Calculations on arsenic pentafluoride in P6_3/mmc with r2SCAN+rVV10 yield a modulus of rigidity (G) of 6 GPa and a tensile modulus of 16 GPa.
With r2SCAN+DMFT at 600 K with a fixed double counting, we obtain for Fe5Be5GaSi4 in I4 (double counting: fixed, bands: r2scan, kelvin: 600) a relative DMFT spectral weight of the magnetic ions at the poorer gap edge (taken as 0 for no gap or a gap set by a wide band) of 0.00 %.
With r2SCAN+U+rVV10, we obtain for Al2NbWO4Cl8 in C2/m (remark: the magnetic order is undecided) a magnetic moment per atom of 0.06 μB/atom.
Calculations on Li2Hf2IrPtAlSn in R3m (temperature: 300, doping: 20) with r2SCAN with spin-orbit coupling yield a conductivity effective mass at an electron concentration of 10²⁰ cm⁻³ and 300 K of 2.83 m₀, a power factor S²σ at optimal electron doping at 300 K for a relaxation time of 10 fs of 26.6 μW/(cm K²), a peak thermoelectric power factor (PF) for electrons along the most favorable axis at 300 K with a constant relaxation time of 10 fs of 34.1 μW/(cm K²), a hole m*_cond at p = 10²⁰ cm⁻³ and 300 K of 1.15 m₀, a maximum p-type power factor at 300 K (τ = 10 fs) of 39.1 μW/(cm K²) and a peak thermoelectric power factor (PF) for holes along the most favourable axis at 300 K with a constant relaxation time of 10 fs of 43.0 μW/(cm K²).
Calculations on YMgCl4 in P-3m1 with r2SCAN+rVV10 (remark: the magnetic order is undecided) yield a magnetic moment per atom of 0.00 μB/atom.
Calculations on the (114) surface of NbMn2 in I4/mmm with r2SCAN+rVV10 yield a WF of 3.77 eV.
With r2SCAN, we obtain for Cu5Si3 in P-3 a ΔH_f of -0.03 eV/atom.
With r2SCAN, we obtain for CuSc3O5 in P-6m2 a ΔH_f of -3.20 eV/atom.